Simulation summary

Bi2S2Te in R3m was studied in RPA@r²SCAN (remark: doubtful: it includes the strain energy of another functional's geometry), where its formation energy per atom equals -0.40 eV per atom.